Relaxed structures from a DFT study of interstitial Hf at the Frank partial of interstitial type in Si (Fd-3m)

They can include metastable forms and reference structures, such as a clean host or a free molecule. Learned potentials proposed many of the starting structures, and made any amorphous part.

The defect in the dipole's cell (HfSi624, charge +1, net moment 1 μB), relaxed in r2SCAN:
625
Lattice="20.0514 -20.3168 -0.0005 20.2121 20.3168 -0.0013 0 0 15.3992" pbc="T T T"
Si 25.362 -12.386 0.018
Si 18.645 -9.758 0.019
Si 14.113 -9.166 0.006
Si 20.894 -9.01 0.037
Si 14.131 -6.774 0.043
Si 25.555 6.793 0.033
Si 18.8 9.017 0.035
Si 25.577 9.183 -0.001
Si 21.047 9.769 0.014
Si 14.35 12.389 0.015
Si 25.376 -10.041 0.053
Si 27.664 -9.51 0.094
Si 27.661 -7.123 0.103
Si 20.914 -6.659 0.072
Si 29.945 -6.574 0.127
Si 23.192 -5.969 0.087
Si 16.364 -5.9 0.065
Si 23.216 -3.591 0.12
Si 16.376 -3.519 0.113
Si 25.49 -2.863 0.121
Si 11.797 -2.813 0.119
Si 18.652 -2.737 0.12
Si 21.028 2.752 0.116
Si 27.85 2.873 0.073
Si 23.304 3.535 0.103
Si 16.448 3.603 0.132
Si 23.323 5.915 0.057
Si 16.493 5.978 0.094
Si 9.777 6.564 0.128
Si 18.772 6.667 0.072
Si 12.041 7.141 0.113
Si 12.041 9.522 0.095
Si 14.326 10.047 0.053
Si 29.894 -4.169 0.16
Si 18.701 -0.365 0.181
Si 25.455 -0.441 0.215
Si 20.973 0.38 0.174
Si 14.162 2.894 0.162
Si 9.757 4.167 0.174
Si 27.662 0.395 0.303
Si 14.172 0.473 0.274
Si 11.912 -0.295 0.423
Si 8.304 -1.339 1.476
Si 6.017 -1.136 1.603
Si 31.337 1.352 1.56
Hf 31.041 -2.033 1.73
Si 33.812 -1.082 1.681
Si 5.956 1.126 1.66
Si 33.635 1.178 1.651
Si 3.847 1.959 1.746
Si 22.098 18.349 1.739
Si 19.759 -19.145 1.763
Si 17.565 -15.992 1.847
Si 6.388 -4.77 1.842
Si 8.505 -3.636 1.841
Si 35.892 -1.973 1.769
Si 37.826 1.984 1.751
Si 33.311 4.796 1.848
Si 22.137 16.007 1.838
Si 19.953 19.161 1.762
Si 24.12 -16.058 1.873
Si 19.76 -15.201 1.862
Si 13.082 -13.196 1.875
Si 26.443 -13.248 1.943
Si 19.754 -12.871 1.902
Si 15.266 -12.226 1.894
Si 21.989 -12.144 1.92
Si 15.272 -9.87 1.929
Si 10.807 -9.577 1.895
Si 17.5 -9.016 1.947
Si 10.855 -7.197 1.889
Si 33.378 -4.78 1.896
Si 35.658 -4.268 1.861
Si 31.194 3.674 1.864
Si 6.364 4.743 1.899
Si 28.837 7.209 1.892
Si 22.194 9.031 1.942
Si 28.886 9.589 1.892
Si 24.421 9.89 1.922
Si 17.715 12.148 1.919
Si 24.432 12.246 1.887
Si 19.946 12.881 1.897
Si 26.615 13.221 1.867
Si 19.944 15.212 1.857
Si 28.741 -10.434 2.025
Si 22.005 -9.81 1.959
Si 24.281 -9.186 1.98
Si 31.02 -7.504 2.04
Si 24.292 -6.826 2.009
Si 17.515 -6.655 1.986
Si 26.573 -6.216 2.031
Si 12.975 -6.033 1.971
Si 19.777 -5.879 2.002
Si 12.964 -3.596 2.034
Si 19.804 -3.516 2.041
Si 15.223 -2.737 2.046
Si 24.46 2.755 2.034
Si 19.878 3.53 2.039
Si 26.717 3.621 2.018
Si 19.913 5.893 2
Si 26.713 6.054 1.962
Si 13.107 6.207 2.042
Si 22.174 6.67 1.98
Si 15.387 6.824 2.016
Si 8.695 7.501 2.037
Si 15.413 9.186 1.982
Si 17.688 9.813 1.958
Si 10.959 10.434 2.025
Si 13.274 13.216 1.953
Si 26.499 -3.816 2.059
Si 22.089 -2.781 2.055
Si 22.115 -0.405 2.106
Si 17.565 0.422 2.115
Si 24.381 0.359 2.147
Si 17.591 2.798 2.06
Si 10.79 3.158 2.134
Si 13.068 3.8 2.078
Si 28.745 -3.228 2.169
Si 28.798 -0.645 2.191
Si 15.3 -0.341 2.172
Si 10.875 0.72 2.423
Si 8.827 -0.068 3.338
Si 30.793 0.103 3.443
Si 5.042 -1.928 3.55
Si 7.154 1.597 3.581
Si 34.676 1.952 3.571
Si 20.766 -18.339 3.693
Si 32.696 -1.574 3.686
Si 2.889 -1.157 3.655
Si 36.869 -1.138 3.689
Si 2.851 1.156 3.672
Si 36.826 1.174 3.665
Si 18.951 18.353 3.695
Si 20.836 -15.996 3.783
Si 23.053 -15.257 3.801
Si 16.472 -15.223 3.778
Si 16.433 -12.901 3.815
Si 23.082 -12.943 3.843
Si 18.646 -12.096 3.831
Si 11.954 -10.23 3.822
Si 9.707 -6.543 3.805
Si 5.186 -4.218 3.759
Si 9.727 -4.152 3.789
Si 32.3 -3.883 3.797
Si 7.444 3.883 3.82
Si 29.964 4.177 3.802
Si 34.515 4.242 3.765
Si 29.987 6.566 3.813
Si 32.123 7.723 3.804
Si 25.578 9.182 3.85
Si 27.74 10.246 3.818
Si 21.055 12.11 3.826
Si 27.785 12.611 3.797
Si 16.628 12.948 3.845
Si 23.266 12.92 3.808
Si 23.23 15.241 3.769
Si 16.656 15.261 3.803
Si 18.87 16.01 3.779
Si 25.363 -12.385 3.869
Si 25.377 -10.039 3.904
Si 18.649 -9.755 3.869
Si 27.665 -9.505 3.946
Si 14.115 -9.164 3.857
Si 20.897 -9.006 3.887
Si 14.132 -6.772 3.893
Si 20.92 -6.655 3.923
Si 23.2 -5.965 3.94
Si 16.365 -5.898 3.915
Si 27.898 2.839 3.947
Si 23.324 5.914 3.908
Si 16.493 5.979 3.944
Si 18.772 6.668 3.922
Si 25.558 6.791 3.885
Si 18.8 9.018 3.886
Si 21.047 9.77 3.865
Si 14.326 10.042 3.91
Si 14.353 12.381 3.883
Si 27.665 -7.117 3.959
Si 29.945 -6.559 3.97
Si 29.937 -4.148 4.005
Si 23.229 -3.587 3.979
Si 16.377 -3.518 3.963
Si 25.51 -2.865 4.016
Si 11.797 -2.813 3.969
Si 18.653 -2.737 3.97
Si 18.705 -0.365 4.032
Si 20.98 0.38 4.026
Si 21.031 2.752 3.967
Si 14.161 2.894 4.012
Si 23.309 3.534 3.954
Si 16.447 3.603 3.982
Si 9.756 4.166 4.024
Si 9.775 6.564 3.978
Si 12.04 7.14 3.965
Si 12.04 9.522 3.95
Si 25.566 -0.443 4.072
Si 14.17 0.473 4.123
Si 27.873 0.316 4.175
Si 11.911 -0.295 4.273
Si 8.304 -1.34 5.326
Si 31.453 1.359 5.397
Si 6.017 -1.136 5.453
Si 5.955 1.126 5.512
Si 33.731 1.187 5.498
Si 19.755 -19.144 5.615
Si 35.882 -1.959 5.612
Si 33.796 -1.07 5.635
Si 3.846 1.958 5.598
Si 37.821 1.984 5.605
Si 22.1 18.35 5.591
Si 19.955 19.162 5.615
Si 24.119 -16.059 5.724
Si 17.564 -15.99 5.698
Si 19.76 -15.2 5.712
Si 13.084 -13.202 5.726
Si 15.267 -12.228 5.745
Si 10.807 -9.576 5.746
Si 10.855 -7.197 5.74
Si 6.389 -4.771 5.693
Si 35.626 -4.254 5.718
Si 8.505 -3.636 5.691
Si 31.196 3.662 5.7
Si 6.363 4.742 5.749
Si 33.314 4.789 5.702
Si 28.836 7.214 5.745
Si 28.885 9.592 5.744
Si 24.433 12.246 5.737
Si 19.946 12.882 5.748
Si 26.617 13.22 5.719
Si 19.943 15.213 5.708
Si 22.136 16.009 5.687
Si 26.442 -13.249 5.793
Si 19.756 -12.868 5.752
Si 21.991 -12.14 5.77
Si 15.273 -9.871 5.779
Si 22.011 -9.805 5.809
Si 24.287 -9.177 5.83
Si 17.501 -9.016 5.797
Si 17.516 -6.655 5.835
Si 12.975 -6.033 5.821
Si 33.33 -4.747 5.76
Si 19.913 5.893 5.85
Si 26.716 6.049 5.812
Si 22.175 6.67 5.83
Si 22.195 9.031 5.792
Si 15.413 9.183 5.837
Si 17.687 9.814 5.809
Si 24.422 9.889 5.772
Si 17.714 12.149 5.773
Si 13.256 13.244 5.799
Si 28.738 -10.436 5.875
Si 31.004 -7.497 5.891
Si 24.308 -6.813 5.861
Si 26.589 -6.192 5.886
Si 19.779 -5.879 5.851
Si 26.625 -3.786 5.917
Si 12.963 -3.596 5.883
Si 19.806 -3.515 5.891
Si 22.092 -2.782 5.907
Si 15.223 -2.736 5.895
Si 22.139 -0.407 5.946
Si 17.59 2.799 5.909
Si 24.468 2.753 5.882
Si 19.878 3.53 5.887
Si 26.725 3.612 5.866
Si 13.067 3.8 5.928
Si 13.106 6.207 5.893
Si 15.387 6.822 5.868
Si 8.693 7.5 5.887
Si 10.954 10.44 5.878
Si 28.901 -3.129 5.969
Si 15.299 -0.341 6.02
Si 17.563 0.422 5.962
Si 24.417 0.356 5.982
Si 10.789 3.158 5.983
Si 28.846 -0.696 6.225
Si 10.875 0.72 6.272
Si 8.827 -0.068 7.188
Si 30.862 0.082 7.231
Si 5.043 -1.927 7.401
Si 7.154 1.597 7.431
Si 20.761 -18.34 7.547
Si 32.518 -1.592 7.478
Si 2.889 -1.157 7.507
Si 36.864 -1.141 7.54
Si 2.847 1.156 7.524
Si 36.828 1.173 7.526
Si 34.682 1.96 7.455
Si 18.947 18.352 7.544
Si 20.833 -15.998 7.633
Si 16.473 -15.221 7.63
Si 5.186 -4.217 7.608
Si 9.727 -4.153 7.639
Si 29.965 4.161 7.647
Si 34.515 4.248 7.624
Si 27.786 12.609 7.649
Si 23.23 15.242 7.617
Si 16.646 15.267 7.649
Si 18.863 16.011 7.626
Si 23.05 -15.26 7.651
Si 16.434 -12.9 7.667
Si 23.078 -12.946 7.693
Si 25.358 -12.39 7.719
Si 18.646 -12.095 7.681
Si 11.954 -10.235 7.672
Si 18.649 -9.755 7.719
Si 14.114 -9.166 7.707
Si 20.898 -9.006 7.736
Si 14.131 -6.774 7.743
Si 9.707 -6.544 7.655
Si 32.239 -3.88 7.672
Si 7.444 3.883 7.67
Si 29.987 6.553 7.657
Si 25.559 6.788 7.734
Si 32.121 7.717 7.653
Si 18.799 9.018 7.736
Si 25.579 9.18 7.699
Si 21.046 9.77 7.713
Si 27.741 10.244 7.672
Si 21.055 12.111 7.676
Si 14.343 12.394 7.726
Si 23.266 12.922 7.657
Si 16.62 12.954 7.693
Si 25.371 -10.046 7.754
Si 27.655 -9.517 7.796
Si 27.65 -7.134 7.808
Si 20.92 -6.656 7.772
Si 29.913 -6.555 7.823
Si 23.2 -5.966 7.789
Si 16.365 -5.899 7.764
Si 23.239 -3.591 7.825
Si 16.376 -3.519 7.812
Si 25.526 -2.878 7.848
Si 11.796 -2.813 7.818
Si 18.652 -2.738 7.818
Si 21.031 2.751 7.813
Si 27.89 2.829 7.802
Si 23.309 3.532 7.8
Si 16.446 3.603 7.832
Si 23.325 5.913 7.756
Si 16.493 5.978 7.795
Si 9.775 6.564 7.827
Si 18.771 6.668 7.771
Si 12.039 7.142 7.815
Si 12.038 9.524 7.799
Si 14.322 10.051 7.757
Si 29.925 -4.157 7.862
Si 25.521 -0.457 7.946
Si 18.707 -0.366 7.874
Si 20.984 0.378 7.863
Si 14.161 2.894 7.861
Si 9.756 4.166 7.874
Si 14.169 0.472 7.972
Si 11.91 -0.295 8.122
Si 27.784 0.31 8.084
Si 8.305 -1.339 9.176
Si 31.38 1.345 9.231
Si 6.018 -1.135 9.304
Si 33.668 1.148 9.333
Si 33.748 -1.112 9.382
Si 5.955 1.126 9.362
Si 3.845 1.958 9.448
Si 22.098 18.35 9.441
Si 19.752 -19.145 9.471
Si 17.562 -15.992 9.55
Si 6.389 -4.769 9.541
Si 8.505 -3.635 9.54
Si 35.854 -1.95 9.458
Si 37.817 1.982 9.465
Si 22.135 16.008 9.536
Si 19.952 19.161 9.465
Si 24.119 -16.059 9.573
Si 19.757 -15.201 9.563
Si 13.078 -13.207 9.578
Si 26.441 -13.249 9.643
Si 19.754 -12.87 9.603
Si 15.262 -12.232 9.595
Si 21.988 -12.142 9.621
Si 15.271 -9.875 9.629
Si 10.808 -9.58 9.596
Si 17.499 -9.018 9.647
Si 10.855 -7.2 9.59
Si 33.332 -4.738 9.598
Si 35.627 -4.249 9.571
Si 31.186 3.647 9.554
Si 6.363 4.742 9.598
Si 33.303 4.784 9.555
Si 28.843 7.197 9.598
Si 22.194 9.032 9.64
Si 28.889 9.58 9.596
Si 24.42 9.893 9.617
Si 17.711 12.151 9.619
Si 24.432 12.249 9.584
Si 19.944 12.883 9.597
Si 26.616 13.222 9.567
Si 13.25 13.254 9.646
Si 19.941 15.213 9.554
Si 28.737 -10.438 9.724
Si 22.008 -9.807 9.659
Si 24.283 -9.18 9.68
Si 30.997 -7.491 9.734
Si 24.302 -6.817 9.712
Si 17.515 -6.657 9.685
Si 26.581 -6.198 9.735
Si 12.975 -6.034 9.671
Si 19.776 -5.882 9.7
Si 12.963 -3.597 9.733
Si 19.804 -3.518 9.738
Si 22.09 -2.786 9.75
Si 15.221 -2.737 9.744
Si 24.458 2.751 9.732
Si 19.876 3.529 9.734
Si 26.719 3.611 9.716
Si 19.912 5.892 9.697
Si 26.714 6.048 9.662
Si 13.107 6.207 9.742
Si 22.172 6.671 9.676
Si 15.386 6.826 9.717
Si 8.693 7.499 9.737
Si 15.411 9.19 9.684
Si 17.686 9.816 9.657
Si 10.952 10.446 9.725
Si 26.612 -3.79 9.766
Si 28.889 -3.144 9.824
Si 22.11 -0.41 9.796
Si 17.563 0.421 9.806
Si 24.371 0.355 9.836
Si 17.589 2.797 9.757
Si 10.79 3.158 9.833
Si 13.068 3.8 9.777
Si 15.298 -0.342 9.867
Si 28.805 -0.705 10.104
Si 10.877 0.72 10.122
Si 8.829 -0.068 11.038
Si 30.833 0.069 11.1
Si 5.043 -1.927 11.251
Si 32.513 -1.589 11.274
Si 7.157 1.597 11.28
Si 34.63 1.934 11.287
Si 20.763 -18.34 11.398
Si 2.889 -1.157 11.356
Si 36.855 -1.141 11.379
Si 2.849 1.156 11.375
Si 36.793 1.172 11.373
Si 18.94 18.354 11.392
Si 20.834 -15.998 11.483
Si 23.05 -15.26 11.501
Si 16.463 -15.231 11.48
Si 16.427 -12.909 11.517
Si 23.078 -12.947 11.543
Si 18.641 -12.1 11.531
Si 11.953 -10.238 11.523
Si 9.707 -6.543 11.504
Si 5.186 -4.217 11.457
Si 9.727 -4.152 11.488
Si 32.232 -3.873 11.512
Si 7.445 3.883 11.52
Si 29.969 4.137 11.51
Si 34.504 4.228 11.472
Si 29.992 6.536 11.517
Si 32.119 7.713 11.506
Si 25.575 9.188 11.543
Si 27.74 10.246 11.517
Si 21.055 12.11 11.524
Si 27.786 12.61 11.496
Si 23.266 12.92 11.507
Si 16.62 12.954 11.541
Si 23.231 15.241 11.465
Si 16.655 15.267 11.492
Si 18.869 16.012 11.476
Si 25.358 -12.39 11.568
Si 25.37 -10.047 11.603
Si 18.645 -9.76 11.569
Si 27.654 -9.518 11.644
Si 14.113 -9.168 11.557
Si 20.893 -9.01 11.586
Si 14.13 -6.775 11.592
Si 20.915 -6.66 11.622
Si 23.194 -5.97 11.639
Si 16.364 -5.901 11.614
Si 23.299 3.537 11.647
Si 23.32 5.917 11.604
Si 16.494 5.977 11.642
Si 18.772 6.667 11.62
Si 25.551 6.8 11.575
Si 18.8 9.017 11.583
Si 12.038 9.524 11.644
Si 21.047 9.769 11.562
Si 14.322 10.056 11.607
Si 14.341 12.401 11.57
Si 27.647 -7.137 11.656
Si 29.911 -6.555 11.672
Si 29.919 -4.157 11.72
Si 23.228 -3.594 11.673
Si 16.374 -3.521 11.661
Si 25.509 -2.88 11.694
Si 11.797 -2.813 11.668
Si 18.649 -2.739 11.665
Si 18.695 -0.367 11.723
Si 20.963 0.379 11.711
Si 21.024 2.751 11.661
Si 27.876 2.831 11.653
Si 14.162 2.894 11.711
Si 16.448 3.602 11.681
Si 9.757 4.167 11.724
Si 9.776 6.564 11.677
Si 12.04 7.142 11.663
Si 25.482 -0.458 11.786
Si 14.172 0.472 11.822
Si 27.728 0.318 11.93
Si 11.913 -0.295 11.972
Si 8.306 -1.339 13.025
Si 6.019 -1.136 13.153
Si 33.772 -1.096 13.152
Si 5.959 1.126 13.211
Si 33.646 1.164 13.206
Si 31.348 1.254 13.164
Si 19.743 -19.144 13.316
Si 35.869 -1.953 13.31
Si 3.851 1.958 13.297
Si 37.804 1.979 13.306
Si 22.096 18.35 13.289
Si 19.95 19.162 13.31
Si 24.121 -16.058 13.423
Si 17.562 -15.995 13.397
Si 19.757 -15.203 13.411
Si 13.073 -13.222 13.427
Si 15.257 -12.239 13.445
Si 10.806 -9.576 13.444
Si 10.854 -7.197 13.439
Si 6.388 -4.77 13.391
Si 33.349 -4.727 13.418
Si 35.645 -4.251 13.418
Si 8.505 -3.636 13.39
Si 31.179 3.591 13.423
Si 6.364 4.742 13.448
Si 33.289 4.762 13.403
Si 28.837 7.207 13.441
Si 28.887 9.587 13.442
Si 24.433 12.246 13.435
Si 19.946 12.881 13.445
Si 26.616 13.221 13.416
Si 19.948 15.212 13.401
Si 22.14 16.008 13.385
Si 26.443 -13.248 13.492
Si 19.753 -12.872 13.452
Si 21.987 -12.144 13.47
Si 15.268 -9.88 13.478
Si 22.006 -9.809 13.508
Si 24.281 -9.183 13.53
Si 17.496 -9.022 13.497
Si 17.511 -6.66 13.535
Si 12.975 -6.033 13.52
Si 19.772 -5.883 13.55
Si 26.699 3.644 13.548
Si 19.912 5.893 13.548
Si 26.703 6.068 13.5
Si 22.173 6.67 13.528
Si 22.194 9.031 13.491
Si 15.413 9.185 13.529
Si 17.688 9.813 13.505
Si 24.421 9.89 13.47
Si 17.714 12.148 13.465
Si 13.254 13.258 13.498
Si 28.74 -10.436 13.572
Si 31.004 -7.496 13.574
Si 24.298 -6.821 13.561
Si 26.577 -6.201 13.58
Si 26.595 -3.798 13.609
Si 12.964 -3.596 13.583
Si 19.797 -3.52 13.586
Si 22.079 -2.785 13.596
Si 15.223 -2.737 13.594
Si 22.089 -0.408 13.642
Si 17.59 2.798 13.608
Si 24.448 2.757 13.576
Si 19.876 3.53 13.586
Si 13.069 3.8 13.627
Si 13.107 6.207 13.59
Si 15.387 6.823 13.564
Si 8.695 7.5 13.587
Si 10.957 10.441 13.573
Si 28.86 -3.135 13.671
Si 15.299 -0.341 13.72
Si 17.564 0.421 13.662
Si 24.34 0.36 13.673
Si 10.79 3.158 13.683
Si 28.739 -0.693 13.911
Si 10.877 0.72 13.972
Si 8.829 -0.069 14.888
Si 5.042 -1.928 15.099
Si 32.664 -1.6 15.105
Si 30.735 -0.04 15.061
Si 7.158 1.597 15.131
Si 34.645 1.942 15.146
Si 20.765 -18.34 15.239
Si 2.889 -1.157 15.204
Si 36.858 -1.14 15.236
Si 2.85 1.156 15.219
Si 36.802 1.172 15.228
Si 18.943 18.354 15.241
Si 20.836 -15.997 15.331
Si 16.469 -15.227 15.327
Si 5.186 -4.218 15.307
Si 9.727 -4.152 15.338
Si 34.511 4.235 15.315
Si 27.785 12.61 15.346
Si 23.23 15.241 15.317
Si 16.67 15.259 15.337
Si 18.879 16.011 15.323
Si 23.052 -15.258 15.35
Si 16.43 -12.905 15.365
Si 23.081 -12.944 15.392
Si 18.643 -12.099 15.38
Si 11.953 -10.234 15.37
Si 9.707 -6.543 15.354
Si 32.266 -3.935 15.382
Si 7.446 3.883 15.37
Si 29.956 4.158 15.35
Si 29.985 6.551 15.358
Si 32.118 7.717 15.352
Si 27.74 10.246 15.367
Si 21.055 12.109 15.374
Si 16.627 12.948 15.388
Si 23.267 12.92 15.357
